Simulation summary

Within r²SCAN, Cs₂Sr₃I₈ (#166) is found to have a formation energy from the elements of -1.85 eV/atom.
antiperovskite Ti₃TlN was studied in r²SCAN, where its formation energy from the elements equals -0.86 eV/atom.
Within r²SCAN, Cu₂MnGeTe₄ (#82) is found to have a formation energy from the elements of -0.22 eV/atom.
ThNi₄Al (#65) was studied in r²SCAN, where its formation energy from the elements equals -0.52 eV/atom.